DFT results

formula; space group; functional; result
tetragonal Ni7GeSb2P2; #139; r2SCAN meta-GGA; "unscreened plasma energy of the conduction electrons 4.35 eV; smallest principal value of unscreened ħω_p 1.33 eV; lowest plasmon frequency 18.57 eV; LSPR quality factor −ε′/ε″ (λ = 633 nm) 0.47; solar absorptance at zero transmittance 33 %; T_vis of a 10 nm film 22 %"
monoclinic Ir2RuLa4; #12; r2SCAN meta-GGA; "unscreened plasma energy of the conduction electrons 2.86 eV; smallest principal value of unscreened ħω_p 2.47 eV; lowest plasmon frequency 12.27 eV; solar absorptance at zero transmittance 46 %; T_vis of a 10 nm film 21 %; width of the hyperbolic frequency range 0.00 eV"
dhcp cobalt; #194; r2SCAN meta-GGA; "unscreened plasma energy of the conduction electrons 7.02 eV; smallest principal value of unscreened ħω_p 6.82 eV; lowest plasmon frequency 9.95 eV; LSPR quality factor −ε′/ε″ (λ = 633 nm) 0.33; solar absorptance at zero transmittance 30 %; T_vis of a 10 nm film 15 %"
rhombohedral Y8GeP3Se4; #166; r2SCAN meta-GGA; "unscreened plasma energy of the conduction electrons 4.21 eV; smallest principal value of unscreened ħω_p 3.79 eV; lowest plasmon frequency 1.39 eV; transparency bandwidth above the plasmon resonance 0.03 eV; solar absorptance at zero transmittance 61 %; T_vis of a 10 nm film 59 %"